- tetragonal Ca4Li2PNSe2 [#139]: HSE06 (remark: doubtful: it includes the strain energy of another functional's geometry) ΔE_mix vs. P4/mmm LiCa2NSe and P4/mmm LiCa2PSe -18.54 meV/atom